{"formula": "the gas-phase dissociation MgHCl⁺ → MgH + Cl⁺", "xc": "ωB97M-V//ωB97X-D3(BJ)", "remark": "not checked against measurements", "E_diss at 0 K [eV]": 7.48}
{"formula": "the gas-phase dissociation iBu⁺ (rearranged) → C3H6⁺ + CH3", "case": "parent molecule: isobutyl radical", "xc": "ωB97M-V//ωB97X-D3(BJ)", "remark": "not checked against measurements", "E_diss at 0 K [eV]": 4.01}